Calculated properties

Task: estimate the HSE06 result for a near-interface C dangling bond with three Si back-bonds at SiO2 on both polar faces of 4H-SiC, in model 2 (d = 0.9 Å into 4H-SiC, interface 2: SiO2/C-face 4H-SiC(000-1)) (remark: one site in one model; one charge is only metastable; this method failed its lab check).
Answer: (+1/0) charge transition level above the VBM of 4H-SiC -0.25 eV